First-principles data

Calculations on Ni(CH<sub>2</sub>CHCH<sub>2</sub>)<sub>2</sub> on Si-terminated NiSi<sub>2</sub>(111) with a preadsorbed CH<sub>2</sub>CHCH<sub>2</sub> density of 5.2 × 10¹⁴ cm⁻² (in-plane cell area 1.15 nm²) with rev-vdW-DF2 (remark: the surface itself rearranges; it may split as it lands; the layer has a lower arrangement that the search missed; the search may have missed a lower arrangement of the layer) yield a d<sub>max</sub>(Ni-C) within the adsorbate of 2.02 Å and a longest C-C bond length in the adsorbate of 1.42 Å.